{"formula": "ZrPtSn", "sg": "F-43m", "xc": "DFT-r2SCAN", "density of states effective mass for electrons [m₀]": 1.9, "300 K effective density of conduction-band states N_C [per cm³]": 6.6e+19, "energy separation between the two lowest conduction bands [eV]": 0.51, "valence-band hole effective mass [m₀]": 0.77, "hole DOS effective mass [m₀]": 2.7, "effective density of states for holes at T = 300 K [per cm³]": 1.1e+20}
{"formula": "BaRuRhAs2", "sg": "I-4m2", "xc": "DFT-r2SCAN", "Ba 5p electron count per atom (filled states)": 6.0, "normalized first moment of the occupied Ba 5p projected density of states about E_F [eV]": -14.39, "Ru 4d electron count per atom (filled states)": 7.4, "normalized first moment of the occupied Ru 4d projected density of states about E_F [eV]": -2.80, "Rh 4d electron count per atom (filled states)": 8.3, "normalized first moment of the occupied Rh 4d projected density of states about E_F [eV]": -3.26}